LDA run on Al5GaN6 (space group Amm2, no. 38), neutral N vacancy defect (Vac_N) (site 2 of 6), 48-atom cell finished: computed widest band gap in the vicinity of the Fermi level = 2.256 eV, computed highest occupied to lowest unoccupied eigenvalue gap = 0.145 eV
SCAN+rVV10 run on Cd2Cs2SPo2 (space group C2/m, no. 12) finished: computed widest band gap in the vicinity of the Fermi level = 1.163 eV, computed highest occupied to lowest unoccupied eigenvalue gap = 1.163 eV